Computed values

Crystal & Symmetry & Theory & γ_surf [J/m²] \\
\hline
Hf6La2N15Y5 (0 1 0) surface & Cm & r2SCAN & 2.22 \\